{"formula": "La2Cu15Ag2", "sg": "R-3m", "xc": "r²SCAN", "spectral width of the indefinite-permittivity range [eV]": 0.00, "average interband contribution to Im(ε) in the 800–2500 nm range": 61}
{"formula": "Sr2LaPaO6", "sg": "P21/c", "xc": "r²SCAN", "first-neighbor distance r(Pa–O) [Å]": 2.17, "first-neighbor distance r(La–O) [Å]": 2.40, "first-neighbor distance r(Sr–O) [Å]": 2.50}
{"formula": "orthorhombic ZrZn₁₆", "sg": "No. 63", "xc": "r²SCAN", "electronic DOS at the Fermi energy [per eV per atom]": 0.22}
{"formula": "Sr2SmCu2TaO8", "sg": "P4/mmm", "xc": "r²SCAN+U", "strontium electric field gradient (Vzz) [×10²¹ V/m²]": 2.63, "asymmetry parameter of the electric field gradient at Sr": 0.00, "magnitude of the Sr quadrupole coupling constant [MHz]": 19.4, "position of the highest-frequency peak in the strontium NQR spectrum [MHz]": 3.23, "copper electric field gradient (Vzz) [×10²¹ V/m²]": -13.8, "asymmetry parameter of the electric field gradient at Cu": 0.00}
{"formula": "orthorhombic Ca₂CoC₄", "sg": "No. 72", "xc": "r²SCAN", "ΔEf [eV per atom]": -0.10}
{"formula": "tetragonal HfRhPtAu", "sg": "No. 119", "xc": "r²SCAN", "average partial charge on hafnium by Bader partitioning [e]": 1.90, "average partial charge on rhodium by Bader partitioning [e]": -0.47, "average partial charge on platinum by Bader partitioning [e]": -0.87, "average partial charge on gold by Bader partitioning [e]": -0.56}
{"formula": "cubic Si(CN₂)₂", "sg": "No. 224", "xc": "r²SCAN", "energy spacing of the two uppermost valence bands [eV]": 0.00}
{"formula": "orthorhombic Cu₂SnSe₂S", "sg": "No. 36", "xc": "r²SCAN", "spectral position of the reflectivity minimum [nm]": 510, "reflectance at the local minimum of the reflection spectrum [%]": 25}